{"compound": "hexagonal intermetallic Co7Rh", "space_group": "P-6m2", "method": "r2SCAN meta-GGA", "energy of formation [eV/atom]": 0.03}
{"compound": "rhombohedral intermetallic Mg3Zr2", "space_group": "R-3m", "method": "r2SCAN meta-GGA", "energy of formation [eV/atom]": 0.04}